First-principles data

BaPd7ClF15 (Pm), (110) surface
functional: r²SCAN
remark: may be polar
surface energy: 0.5 J/m2

ScCuSb (P-6m2)
functional: r²SCAN
volume: 20 Å³/atom

ScF3 (scandium fluoride) (Pnma)
functional: r²SCAN
formation energy: -4.2 eV/atom
observed: ScF3 (Pm-3m): formation enthalpy -1629.2 kJ/mol, or -4.2214 eV/atom (298 K)

Sn9Ga6Ba2Sb2 (110) surface (F-43m)
functional: r²SCAN+rVV10
remark: perhaps lowered by a distortion
surface energy: 0.8 J/m2

Pd2Ru2Zr2Hf (001) surface (I4/mmm), slab: large
functional: the study of adsorption in BEEF-vdW (on RPBE's structures)
spread of the adsorption energy of H over BEEF-vdW's ensemble: 0.07 eV
spread of the adsorption energy of OH over BEEF-vdW's ensemble: 0.21 eV
spread of the adsorption energy of H less that of OH over BEEF-vdW's ensemble: 0.20 eV

KSc(C2O4)2·4H2O (I41/a)
functional: r²SCAN
shear modulus: 13 GPa
Young's modulus: 36 GPa

Mg3Ca3Te2O12 (R3)
functional: r²SCAN+rVV10
net magnetic moment: 0.0 μB/atom

Al8Th3Sr (P6/mmm)
functional: r²SCAN
net magnetic moment: 0.0 μB/atom

CaO (P63/mmc)
functional: r²SCAN
density: 3.36 g/cm³
energy above competing phases: 165 meV/atom
cohesive energy: 5.52 eV/atom
observed: CaO (Fm-3m): density 3.4 g/cm³ (298 K), cohesive energy 5.5 eV per atom (from formation heats)

In2ZnSiP4 (100) surface (I-4)
functional: the study of adsorption in HSE06 (starting from r²SCAN+rVV10's structures)
adsorption energy of H by HSE06: -0.49 eV

Rh3BiO6 (C2/m)
functional: HSE06
calculated least direct gap: 2.51 eV

Ba4As3 (I-43d)
functional: PBEsol
net magnetic moment: 0.0 μB/atom

Sn2Cu2Co3Hf3Sc2Sb3 (11-20) surface (R3m), NSP calculation
functional: r²SCAN
surface energy: 1.8 J/m2

TiIrPt2 (P4/mmm), (212) surface
functional: r²SCAN
surface energy: 2.5 J/m2

ThSmGe2 (Cmcm)
functional: PBEsol
shear modulus: 46 GPa
Young's modulus: 116 GPa

Lu3Al5O12 (LuAG) (Ia-3d), neutral O-site vacancy, O-rich growth conditions
functional: r²SCAN
formation energy: 6.9 eV